Task: estimate the PBEsol result for wurtzite ZnO (P63mc) (at 6 GPa).
Answer: dilatation ΔV/V -3.674 %

Q: What does PBEsol give for wurtzite zinc sulfide (at 4 GPa)?
A: The dilatation ΔV/V is -4.421 %.

Task: estimate the PBEsol result for Sr2ZnN2 (I4/mmm) (at 10 GPa).
Answer: dilatation ΔV/V -10.37 %

Q: What does PBEsol give for AlB2-type titanium diboride (at 4.5 GPa)?
A: The dilatation ΔV/V is -1.641 %.